r2SCAN+rVV10 on rev-vdW-DF2 geometries predicts that an ordered monolayer of the phosphonic acid C18H39O3P (R-PO(OH)2 → RPO3* + H2, R = octadecyl) on (111) face of bare iridium (5.24 molecules per nm², 1 per cell) (remark: not checked against measurements) has a work function of the unfunctionalized surface of 5.64 eV.